PdPt3SiGe3 (Pm), -1% biaxial strain in the (001) plane by r2SCAN -> distance from germanium to the furthest atom in its first coordination sphere 2.979 angstrom, relative change in the (001) interplanar spacing 1.113 %
Pt2GeSi (Pmn21), +1% biaxial strain in the (010) plane by PBE -> distance from germanium to the furthest atom in its first coordination sphere 2.998 angstrom, relative change in the (010) interplanar spacing -1.127 %
Ge3Si3N8 (Imm2), -1.5% biaxial strain in the (001) plane by LDA -> distance from germanium to the furthest atom in its first coordination sphere 1.998 angstrom, relative change in the (001) interplanar spacing 1.179 %
Pt3NiGeSi3 (Pm), +1% uniaxial strain along [100] by PBEsol -> distance from germanium to the furthest atom in its first coordination sphere 2.788 angstrom, ⟨ε⊥⟩ -0.356 %
orthorhombic ordered Ge0.25Si0.75O2 (Cmmm), -3% biaxial strain in the (010) plane by PBE -> distance from germanium to the furthest atom in its first coordination sphere 1.937 angstrom, relative change in the (010) interplanar spacing 0.898 %
orthorhombic MnFe3Ge8 (C222), +1% uniaxial strain along [010] by LDA -> distance from germanium to the furthest atom in its first coordination sphere 3.100 angstrom, ⟨ε⊥⟩ -0.216 %
orthorhombic BaGe (Cmcm) by PBE -> distance from germanium to the furthest atom in its first coordination sphere 2.683 angstrom
GeSi2N4 (Pm), -0.75% biaxial strain in the (010) plane by PBE -> distance from germanium to the furthest atom in its first coordination sphere 1.855 angstrom, relative change in the (010) interplanar spacing 0.317 %
Ge2SiN4 (Cc), +2.4% biaxial strain in the (001) plane by PBEsol -> distance from germanium to the furthest atom in its first coordination sphere 1.892 angstrom, relative change in the (001) interplanar spacing -1.478 %